Calculated properties

compound, symmetry, case, method, result
HfZrTi2N4, "I-4m2, tetragonal", -, PET-MAD-S 1.6 (machine-learned potential), bulk modulus K 235 GPa
B11 TiAg, -, "under biaxial strain of +3% in the (001) plane, other dimensions fixed", DFT-PBEsol, "electronic density of states near the Fermi level (within about 0.2 eV) 0.451 states/eV per atom; directionally averaged bare plasma frequency 4.104 eV; basal-plane Drude plasma energy ħω_p 4.518 eV; bare c-axis plasma frequency ω_p,c 3.116 eV; direction-averaged ρλ 19.47 10⁻¹⁶ Ω m²; bulk resistivity × MFP, basal plane 17.01 10⁻¹⁶ Ω m²"